First-principles data

| Formula | Symmetry | Case | Theory | Remark | Result |
|---|---|---|---|---|---|
| Ga2NAs | P3m1 | (11-20) surface, 3.6 Å film | DFT-LDA | doubtful: it includes the strain energy of another functional's geometry | surface energy per unit area 0.4 J/m2 |
| InGaSeS | P3m1 | - | PBEsol+D3(BJ) | doubtful: it includes the strain energy of another functional's geometry | formation energy from the elements -0.5 eV atom⁻¹ |